Calculated properties

At the DSH level, a neutral H interstitial in Ca3InN3 (P63/m) (28-atom cell) (remark: doubtful) shows a largest spin moment on one atom of 0.033 μB.

According to PET-OMat-S+D3(BJ) (machine-learned potential), YHBrI (R3m) has a volume of 23.7 Å³/atom.

According to r²SCAN, a neutral oxygen vacancy (site 5 of 10) in ordered Sc2Hf0.5Ti0.5O5 (Cm) (48-atom cell, from the pure elements) has a formation energy of 6.91 eV.

At the MACE-MPA-0 (machine-learned potential) level, a (110) slab of TiRuIrAl (F-43m) (10.7 Å film) shows a surface energy of 2.38 J/m2.